Calculated properties

Compound	Case	Functional	Remark	Result
ZrO2:Gd (Pca2₁, 18.8% cation-site substitution, 4.69% of O sites vacant for charge balance)	stress-free, one quasi-random Zr26Gd6O61 cell, single domain, axis 1 the long one and 3 along the polarization as counted from fluorite	HSE06	not checked against measurements; the polar phase is strongly distorted; a more distorted form of the stress-free polar phase is lower; linear only in small strains	piezoelectric constant e31 -0.11 C/m²; piezoelectric constant e32 -0.40 C/m²; piezoelectric constant e15 0.08 C/m²; piezoelectric constant e24 0.69 C/m²
wurtzite-structure GaN with 18.8% cation-site occupancy by hafnium and 6.25% charge-compensating metal-site vacancies	stress-free, one quasi-random Ga36Hf9N48 cell, single domain	PBEsol	not checked against measurements	piezoelectric constant e31 -0.41 C/m²; piezoelectric constant e15 -0.28 C/m²; piezoelectric constant e31,f of a clamped film -0.97 C/m²
ZrO2:Ca (Pca2₁, 3.12% cation-site substitution, 1.56% of O sites vacant for charge balance)	(001) film at -2% biaxial strain, one quasi-random Zr31CaO63 cell, single domain, axis 1 the long one and 3 along the polarization as counted from fluorite	LDA	not checked against measurements	piezoelectric constant e31 -0.07 C/m²; piezoelectric constant e32 -1.98 C/m²; piezoelectric constant e15 0.07 C/m²; piezoelectric constant e24 0.90 C/m²
polar orthorhombic ZrO2 whose cation sites are 6.25% La and 6.25% Y, with 3.12% of the O sites vacant to compensate	stress-free, one quasi-random Zr28La2Y2O62 cell, single domain, axis 1 the long one and 3 along the polarization as counted from fluorite	r2SCAN+rVV10	not checked against measurements; the polar phase is strongly distorted	piezoelectric constant e31 1.41 C/m²; piezoelectric constant e32 -1.01 C/m²; piezoelectric constant e15 0.14 C/m²; piezoelectric constant e24 1.04 C/m²